Calculated properties

When the aqueous-phase reaction between H<sub>2</sub>SO<sub>4</sub> and Si(OH)(NHSiH<sub>3</sub>)<sub>3</sub> giving Si(OH)(NHSiH<sub>3</sub>)<sub>2</sub>(OS(O)<sub>2</sub>(OH)) and SiH<sub>3</sub>(NH<sub>2</sub>) (pure water as a continuum only, non-dissociated solutes at 1 mol/L) is calculated with DLPNO-CCSD(T)/CBS//B3LYP-D4 plus ωB97M-V/SMD solvation (remark: checked against only a few measurements), the Gibbs energy of reaction at 25 °C is -55.3 kJ/mol.
We ran ωB97M-V/C-PCM//B3LYP-D4 on the aqueous reaction H2O + SiH(OSiH3)3 → SiH3(OH) + SiH(OH)(OSiH3)2 (undissociated molecules at 1 mol/L in pure water, no explicit solvent) (remark: checked against only a few measurements) and found that its Gibbs energy of reaction at 25 °C is 6.9 kJ/mol.
When the aqueous reaction H2O + Si(OH)3(OSiH3) → SiH3(OH) + Si(OH)4 (undissociated molecules at 1 mol/L in pure water, no explicit solvent) is calculated with r2SCAN-D4/SMD//B3LYP-D4 (remark: checked against only a few measurements), the Gibbs energy of reaction at 25 °C is 3.9 kJ/mol.
We ran LC-ωPBE-D3(BJ)/SMD//B3LYP-D4 on the aqueous reaction HOOCCOOH + Zn(OH)(OZn(OH)(H2O)2)(H2O)2 → Zn(OH)(OC(O)(C(O)(OH)))(H2O)2 + Zn(OH)2(H2O)2 (pure water as a continuum only, non-dissociated solutes at 1 mol/L) (remark: checked against only a few measurements) and found that its Gibbs energy of reaction at 25 °C is -18.9 kJ/mol.